[v2-sregTM] trigonal Ti2NbAl3 [#164]: density of states within about 0.2 eV of the Fermi level = 0.624 states/eV per atom
[revTPSS] orthorhombic Bi3InTe6(110) surface [#36], film thickness 9.6 Å (remark: doubtful: it includes the strain energy of another functional's geometry): surface energy = 0.03 J/m²
[r2SCAN+SOC] orthorhombic WPt2(001) surface [#63], film thickness 6.8 Å: work function = 5.33 eV
[DFT-r2SCAN] monoclinic KCuH2(110) surface [#12], film thickness 4.2 Å: ionization energy = 3.48 eV
[DFT-HSE06] tetragonal Ba2SrZn [#123], neutral zinc self-interstitial (Zn_{i}), supercell size: 32 atoms, reference: pure elements (remark: doubtful: it includes the strain energy of another functional's geometry): formation energy = 0.01 eV
[HSE06+D3] monoclinic CuF3 [#12], sheet, 2-layer slab: cleavage energy = 0.17 J/m²
[PET-OMat-S+D3(BJ) (machine-learned potential)] tetragonal K2HgGeSe4 [#121]: lowest optical phonon at the zone centre (negative if imaginary) = 36.67 cm⁻¹
[DFT-HSE06] IrNiO4, (010) film, about 12 Å thick ({110} on the underlying tetragonal axes), with S for the outermost O (remark: doubtful): work function = 5.49 eV